DFT results

Within PBE0-D3(BJ), the gas-phase reaction Al(allyl)Me2 → AlMe2 + allyl is found to have a shortest Al–C bond distance to the departing ligand in the reactant of 2.039 Å, a longest aluminum-carbon distance to the departing ligand in the reactant of 2.472 Å, a total Wiberg-Mayer bond order to the leaving ligand of 1.02, an atoms-in-molecules (AIM) charge on the leaving ligand in the reactant of -0.78 e and a vertical bond dissociation energy, electronic energy only of 325 kJ mol⁻¹.